Within transition-state theory on optB88-vdW//r2SCAN+rVV10, the reaction acetone → C3H6O(CH3)* (in which the surface's Si-C bond parts, with what it took from the surface in brackets) on methylated amorphous SiO2 (a model of SiOCH), with 2.8 Si-CH3 and 1.4 OH per nm² (1.45 nm² cell, gas at 10 Pa) (remark: r2SCAN+rVV10 missed its lab check on sticking probabilities; one patch of a glass that a learned potential made; the slab may have a lower form; with estimated vibrations) is found to have a log₁₀ of the net reaction rate per surface site (s⁻¹) at 150 °C, side reactions ignored of -26.2, a log₁₀ of the net reaction rate per surface site (s⁻¹) at 250 °C, side reactions ignored of -21.3, a log₁₀ of the net reaction rate per surface site (s⁻¹) at 350 °C, side reactions ignored of -17.9 and a log₁₀ of the net reaction rate per surface site (s⁻¹) at 450 °C, side reactions ignored of -15.5.

The reaction [C6H6N]* + Ru(tmm)(CO)3 → [C6H6N]Ru(tmm)(CO)2* + CO (Ru(tmm)(CO)3 = tricarbonyl(trimethylenemethane)ruthenium) at a full inhibitor layer of aniline (bound by aniline + OH* → C6H6N* + H2O; 3.8 per nm²) on disordered RuO2 layer on Ru(0001), with 3.8 OH per nm² (a model of ruthenium's native oxide) (1.57 nm² cell, gas at 10 Pa) was studied in transition-state theory on optB88-vdW//r2SCAN+rVV10 (remark: not checked against measurements; from a constrained structure, not a true saddle; its electronic state is in doubt; one patch of a glass that a learned potential made; the final products' energy is unknown; with estimated vibrations), where its log₁₀ of the net reaction rate per surface site (s⁻¹) at 150 °C, side reactions ignored equals -35.5, its log₁₀ of the net reaction rate per surface site (s⁻¹) at 250 °C, side reactions ignored equals -29.0 and its log₁₀ of the net reaction rate per surface site (s⁻¹) at 350 °C, side reactions ignored equals -24.5.

The reaction HfCl4 → HfCl3* + Cl* at a full inhibitor layer of benzotriazole (bound by benzotriazole → C6H4N3* + ½ H2; 4.7 per nm²) on clean Cu(111) surface (1.48 nm² cell, gas at 10 Pa) was studied in transition-state theory on r2SCAN+rVV10 (remark: not checked against measurements; from a constrained structure, not a true saddle; the product can fall back, so it assumes a further step that takes 1 s; with estimated vibrations), where its log₁₀ of the net reaction rate per surface site (s⁻¹) at 150 °C, side reactions ignored equals -34.8, its log₁₀ of the net reaction rate per surface site (s⁻¹) at 250 °C, side reactions ignored equals -30.5 and its log₁₀ of the net reaction rate per surface site (s⁻¹) at 350 °C, side reactions ignored equals -27.5.

Within transition-state theory on rev-vdW-DF2//r2SCAN+rVV10, the reaction MoO2Cl2 → MoOCl2* + O* at a full inhibitor layer of methanesulfonic acid (bound by MeSO3H → CH3SO3* + ½ H2; 5.9 per nm²) on bare Mo(110) (1.54 nm² cell, gas at 10 Pa) (remark: not checked against measurements; an inhibitor lifts off the surface, over an unknown barrier; from a constrained structure, not a true saddle; includes a rearrangement of the surface; the inhibitors move aside, over an unknown barrier; the product can fall back, so it assumes a further step that takes 1 s; the top may be a constrained point on the way into the layer; with estimated vibrations) is found to have a log₁₀ of the net reaction rate per surface site (s⁻¹) at 250 °C, side reactions ignored of -9.9, a log₁₀ of the net reaction rate per surface site (s⁻¹) at 400 °C, side reactions ignored of -10.9 and a log₁₀ of the net reaction rate per surface site (s⁻¹) at 550 °C, side reactions ignored of -11.5.

The reaction GeH4 → GeH3* + H* on chlorine-passivated Si0.5Ge0.5(100)-(2×1) surface with a single Cl on every dimer atom (1.22 nm² cell, gas at 10 Pa) was studied in transition-state theory on r2SCAN+rVV10 (remark: this method missed its lab check on sticking probabilities; one random arrangement of the alloy; the product can fall back, so it assumes a further step that takes 1 s; with estimated vibrations), where its log₁₀ of the net reaction rate per surface site (s⁻¹) at 150 °C, side reactions ignored equals -18.3, its log₁₀ of the net reaction rate per surface site (s⁻¹) at 250 °C, side reactions ignored equals -15.4, its log₁₀ of the net reaction rate per surface site (s⁻¹) at 350 °C, side reactions ignored equals -14.9 and its log₁₀ of the net reaction rate per surface site (s⁻¹) at 450 °C, side reactions ignored equals -14.5.

The reaction O-[C3H9Si]* + Ru(EtCp)2 → O-Ru(EtCp)* + [C3H9Si]EtCp (Ru(EtCp)2 = bis(ethylcyclopentadienyl)ruthenium) at a full inhibitor layer of (dimethylamino)trimethylsilane (bound by SiMe3(NMe2) + H* → SiC3H9* + C2H7N; 2.0 per nm²), less one molecule per cell, on β-phase Si3N4(0001) covered by 6.0 OH and 6.0 NH per nm² (1.50 nm² cell, gas at 10 Pa) was studied in transition-state theory on optB88-vdW//r2SCAN+rVV10 (remark: not checked against measurements; from a constrained structure, not a true saddle; the final products' energy is unknown; the slab has a lower form; with estimated vibrations), where its log₁₀ of the net reaction rate per surface site (s⁻¹) at 150 °C, side reactions ignored equals -55.7, its log₁₀ of the net reaction rate per surface site (s⁻¹) at 250 °C, side reactions ignored equals -44.3 and its log₁₀ of the net reaction rate per surface site (s⁻¹) at 350 °C, side reactions ignored equals -37.3.

Within transition-state theory on rev-vdW-DF2//r2SCAN+rVV10, the reaction [C4H10O3P]* + Ru(tmm)(CO)3 → [C4H10O3P]Ru(tmm)(CO)2* + CO (Ru(tmm)(CO)3 = tricarbonyl(trimethylenemethane)ruthenium) at a full inhibitor layer of butylphosphonic acid (bound by BuPO3H2 → PC4H10O3* + H*; 3.8 per nm²), less one molecule per cell, on clean C54-TiSi2(001) (1.57 nm² cell, gas at 10 Pa) (remark: not checked against measurements; an unconfirmed saddle; the slab has a lower form; with estimated vibrations) is found to have a log₁₀ of the net reaction rate per surface site (s⁻¹) at 150 °C, side reactions ignored of -17.6, a log₁₀ of the net reaction rate per surface site (s⁻¹) at 250 °C, side reactions ignored of -14.7 and a log₁₀ of the net reaction rate per surface site (s⁻¹) at 350 °C, side reactions ignored of -12.7.

The reaction [C6H5N]H* + Hf(NEtMe)4 → [C6H5N]Hf(NEtMe)3* + HNEtMe (Hf(NEtMe)4 = tetrakis(ethylmethylamido)hafnium) at a full inhibitor layer of aniline (bound by aniline + OH* → C6H6N* + H2O; 4.2 per nm²) on OH-terminated amorphous HfO2 (6.7 OH nm⁻²) (1.19 nm² cell, gas at 10 Pa) was studied in transition-state theory on HSE06-D3(BJ)//r2SCAN+rVV10 (remark: not checked against measurements; a higher saddle may lie on the way; an unconfirmed saddle; crowded by its periodic images; one patch of a glass that a learned potential made; with estimated vibrations), where its log₁₀ of the net reaction rate per surface site (s⁻¹) at 150 °C, side reactions ignored equals -28.8, its log₁₀ of the net reaction rate per surface site (s⁻¹) at 250 °C, side reactions ignored equals -24.6 and its log₁₀ of the net reaction rate per surface site (s⁻¹) at 350 °C, side reactions ignored equals -21.7.

The reaction O-H* + HfCp(NMe2)3 → O-Hf(C5H5)(NMe2)2* + HNMe2 (HfCp(NMe2)3 = (cyclopentadienyl)tris(dimethylamido)hafnium) on model native oxide of Mo: a-MoO3, 4.1 OH nm⁻² (1.46 nm² cell, gas at 10 Pa) was studied in transition-state theory on rev-vdW-DF2//r2SCAN+rVV10 (remark: this method missed its lab check on sticking probabilities; an electron probably moves on adsorption; an upper limit; no saddle was found; one patch of a glass that a learned potential made), where its log₁₀ of the net reaction rate per surface site (s⁻¹) at 150 °C, side reactions ignored equals 4.1, its log₁₀ of the net reaction rate per surface site (s⁻¹) at 250 °C, side reactions ignored equals 4.1, its log₁₀ of the net reaction rate per surface site (s⁻¹) at 350 °C, side reactions ignored equals 4.0 and its log₁₀ of the net reaction rate per surface site (s⁻¹) at 450 °C, side reactions ignored equals 4.0.

The reaction [C4H11O3P]* + Ru(PhEt)(Et-chd) → [C4H11O3P]Ru(PhEt)* + Et-chd (Ru(PhEt)(Et-chd) = (1-ethyl-1,4-cyclohexadiene)(ethylbenzene)ruthenium) at a full inhibitor layer of butylphosphonic acid (bound by BuPO3H2 → PC4H10O3* + ½ H2; 5.7 per nm²), less one molecule per cell, on clean Ru(0001) surface (1.57 nm² cell, gas at 10 Pa) was studied in transition-state theory on r2SCAN+rVV10 (remark: not checked against measurements; from a constrained structure, not a true saddle; the final products' energy is unknown; the reference layer relaxed to a lower form; with estimated vibrations), where its log₁₀ of the net reaction rate per surface site (s⁻¹) at 150 °C, side reactions ignored equals -50.0, its log₁₀ of the net reaction rate per surface site (s⁻¹) at 250 °C, side reactions ignored equals -40.5 and its log₁₀ of the net reaction rate per surface site (s⁻¹) at 350 °C, side reactions ignored equals -34.0.

Within transition-state theory on r2SCAN+rVV10, the reaction [C6H5N]H* + Ta(NtBu)(NMe2)3 → [C6H5N]Ta(NtBu)(NMe2)2* + HNMe2 (Ta(NtBu)(NMe2)3 = (tert-butylimido)tris(dimethylamido)tantalum) at a full inhibitor layer of aniline (bound by aniline → C6H6N* + ½ H2; 2.0 per nm²) on clean W(110) surface (1.48 nm² cell, gas at 10 Pa) (remark: not checked against measurements; with estimated vibrations) is found to have a log₁₀ of the net reaction rate per surface site (s⁻¹) at 150 °C, side reactions ignored of -2.8, a log₁₀ of the net reaction rate per surface site (s⁻¹) at 250 °C, side reactions ignored of -3.6 and a log₁₀ of the net reaction rate per surface site (s⁻¹) at 350 °C, side reactions ignored of -4.1.

The reaction [C4H7O]* + Mo(cht)(CO)3 → [C4H7O]Mo(cht)(CO)2* + CO (Mo(cht)(CO)3 = tricarbonyl(cycloheptatriene)molybdenum) at a full inhibitor layer of butanal (bound by butanal → C4H7O* + ½ H2; 5.6 per nm²) on bare TiN(100) (1.78 nm² cell, gas at 10 Pa) was studied in transition-state theory on rev-vdW-DF2//r2SCAN+rVV10 (remark: not checked against measurements; a spectator ligand has slipped on or left its metal; its electronic state is in doubt; with estimated vibrations), where its log₁₀ of the net reaction rate per surface site (s⁻¹) at 150 °C, side reactions ignored equals -36.5, its log₁₀ of the net reaction rate per surface site (s⁻¹) at 250 °C, side reactions ignored equals -30.2 and its log₁₀ of the net reaction rate per surface site (s⁻¹) at 350 °C, side reactions ignored equals -25.8.

Within transition-state theory on r2SCAN+rVV10, the reaction O-H* + Ru(tmm)(CO)3 → O-Ru(CO)3(tmm·H)* (Ru(tmm)(CO)3 = tricarbonyl(trimethylenemethane)ruthenium) at a full inhibitor layer of butanethiol (bound by BuSH + OH* → C4H9S* + H2O; 3.0 per nm²) on hydroxylated ZrO2(-111) in the monoclinic phase, with 4.5 bridging OH/nm² (1.33 nm² cell, gas at 10 Pa) (remark: not checked against measurements; other bonds change too; the product can fall back, so it assumes a further step that takes 1 s; with estimated vibrations) is found to have a log₁₀ of the net reaction rate per surface site (s⁻¹) at 150 °C, side reactions ignored of -12.7, a log₁₀ of the net reaction rate per surface site (s⁻¹) at 250 °C, side reactions ignored of -12.9 and a log₁₀ of the net reaction rate per surface site (s⁻¹) at 350 °C, side reactions ignored of -13.0.

Within transition-state theory on rev-vdW-DF2//r2SCAN+rVV10, the reaction O-H* + AlMe2(OiPr) → O-AlMe(OiPr)* + CH4 (AlMe2(OiPr) = isopropoxodimethylaluminium) at a full inhibitor layer of acetic acid (bound by AcOH + OH* → C2H3O2* + H2O; 5.4 per nm²), less one molecule per cell, on OH-terminated amorphous Al2O3 (7.2 OH nm⁻²) (1.11 nm² cell, gas at 10 Pa) (remark: not checked against measurements; one patch of a glass that a learned potential made; the reference layer relaxed to a lower form; the slab has a lower form; with estimated vibrations) is found to have a log₁₀ of the net reaction rate per surface site (s⁻¹) at 150 °C, side reactions ignored of -6.7, a log₁₀ of the net reaction rate per surface site (s⁻¹) at 250 °C, side reactions ignored of -6.1 and a log₁₀ of the net reaction rate per surface site (s⁻¹) at 350 °C, side reactions ignored of -5.7.

The reaction [C5H7O2]* + HfCl4 → Cl* + [C5H7O2]HfCl3* at a full inhibitor layer of acetylacetone (enol) (bound by Hacac + OH* → C5H7O2* + H2O; 2.0 per nm²), less one molecule per cell, on amorphous TiO2 with 4.1 OH per nm² (1.46 nm² cell, gas at 10 Pa) was studied in transition-state theory on optB88-vdW//r2SCAN+rVV10 (remark: not checked against measurements; from a constrained structure, not a true saddle; one patch of a glass that a learned potential made; the product can fall back, so it assumes a further step that takes 1 s; with estimated vibrations), where its log₁₀ of the net reaction rate per surface site (s⁻¹) at 150 °C, side reactions ignored equals -5.3, its log₁₀ of the net reaction rate per surface site (s⁻¹) at 250 °C, side reactions ignored equals -4.3 and its log₁₀ of the net reaction rate per surface site (s⁻¹) at 350 °C, side reactions ignored equals -4.3.

The reaction O-H* + RuO4 → O-RuO3(OH)* on a-Si2N2O with mixed termination (1.7 NH2 + 3.4 OH + 3.4 NH per nm²) (1.18 nm² cell, gas at 10 Pa) was studied in transition-state theory on rev-vdW-DF2//r2SCAN+rVV10 (remark: this method missed its lab check on sticking probabilities; an electron probably moves on adsorption; its edge-sharing tetrahedra may be unusually reactive; one patch of a glass that a learned potential made; the product can fall back, so it assumes a further step that takes 1 s; the slab has a lower form), where its log₁₀ of the net reaction rate per surface site (s⁻¹) at 150 °C, side reactions ignored equals -16.9, its log₁₀ of the net reaction rate per surface site (s⁻¹) at 250 °C, side reactions ignored equals -16.2, its log₁₀ of the net reaction rate per surface site (s⁻¹) at 350 °C, side reactions ignored equals -15.7 and its log₁₀ of the net reaction rate per surface site (s⁻¹) at 450 °C, side reactions ignored equals -15.3.

Within transition-state theory on r2SCAN+rVV10, the reaction MoO2Cl2 → MoO2Cl* + Cl* at a full inhibitor layer of bis(dimethylamino)dimethylsilane (bound by SiMe2(NMe2)2 → SiC6H17N2* + ½ H2; 1.2 per nm²) on clean Pt(111) surface (1.67 nm² cell, gas at 10 Pa) (remark: not checked against measurements; from a constrained structure, not a true saddle; the product can fall back, so it assumes a further step that takes 1 s; with estimated vibrations) is found to have a log₁₀ of the net reaction rate per surface site (s⁻¹) at 250 °C, side reactions ignored of 4.2, a log₁₀ of the net reaction rate per surface site (s⁻¹) at 400 °C, side reactions ignored of 4.0 and a log₁₀ of the net reaction rate per surface site (s⁻¹) at 550 °C, side reactions ignored of 1.5.

The reaction MoO2Cl2 → MoO2Cl2(Cl)* (in which the surface's Si-Cl bond parts, with what it took from the surface in brackets) on Si(100)-(2×1), with one Cl on each dimer atom (1.18 nm² cell, gas at 10 Pa) was studied in transition-state theory on r2SCAN+rVV10 (remark: this method missed its lab check on sticking probabilities; the product can fall back, so it assumes a further step that takes 1 s), where its log₁₀ of the net reaction rate per surface site (s⁻¹) at 150 °C, side reactions ignored equals -8.9, its log₁₀ of the net reaction rate per surface site (s⁻¹) at 250 °C, side reactions ignored equals -9.9, its log₁₀ of the net reaction rate per surface site (s⁻¹) at 350 °C, side reactions ignored equals -10.5 and its log₁₀ of the net reaction rate per surface site (s⁻¹) at 450 °C, side reactions ignored equals -11.0.

The reaction Ru(tmm)(CO)3 → Ru(tmm)(CO)2* + CO (Ru(tmm)(CO)3 = tricarbonyl(trimethylenemethane)ruthenium) at a full inhibitor layer of acetic acid (bound by AcOH + OH* → C2H3O2* + H2O; 5.6 per nm²), less one molecule per cell, on Cu2O(100) with 5.6 bridging OH per nm² (a model of copper's native oxide) (1.43 nm² cell, gas at 10 Pa) was studied in transition-state theory on HSE06-D3(BJ)//r2SCAN+rVV10 (remark: not checked against measurements; with estimated vibrations), where its log₁₀ of the net reaction rate per surface site (s⁻¹) at 150 °C, side reactions ignored equals -27.8, its log₁₀ of the net reaction rate per surface site (s⁻¹) at 250 °C, side reactions ignored equals -22.7 and its log₁₀ of the net reaction rate per surface site (s⁻¹) at 350 °C, side reactions ignored equals -19.3.

Within transition-state theory on HSE06-D3(BJ)//r2SCAN+rVV10, the reaction C5H13O3Si* + H2O → C5H14O3Si + OH* at a full inhibitor layer of trimethoxy(propyl)silane (bound by Si(nPr)(OMe)3 + H* → SiC5H13O2* + CH4O; 1.6 per nm²) on amorphous Ta2O5 with 4.7 OH per nm² (1.27 nm² cell, gas at 10 Pa) (remark: r2SCAN+rVV10 missed its lab check on layers' densities and losses; one patch of a glass that a learned potential made; the loss may only thin the layer; the slab has a lower form) is found to have a log₁₀ of the net reaction rate per surface site (s⁻¹) at 150 °C, side reactions ignored of -10.4, a log₁₀ of the net reaction rate per surface site (s⁻¹) at 250 °C, side reactions ignored of -6.6, a log₁₀ of the net reaction rate per surface site (s⁻¹) at 350 °C, side reactions ignored of -4.8 and a log₁₀ of the net reaction rate per surface site (s⁻¹) at 450 °C, side reactions ignored of -3.9.